Computed values

r2SCAN ΔSCF on r2SCAN+rVV10 geometries run on clean Mo(110), surface Mo atom (bonded to H and 10 Mo; level with the adsorbate-free surface's top heavy atom; one of 2 alike) beside the adsorbed product of the step Et* → CH2=CH2* + H* (earlier: Et is adsorbed alone), coverage 0.89 per nm² (remark: the product may have lower forms) finished: molybdenum 3d5/2 electron binding energy below the Fermi level after calibration against a single experimental peak = 227.73 eV, Mo 3d5/2 core-level shift with respect to the substrate line = -0.17 eV, Mo 3d5/2 XPS shift due to initial-state effects, measured from the substrate's own peak = -0.07 eV, screening component of the substrate-referenced molybdenum 3d5/2 binding-energy shift = -0.10 eV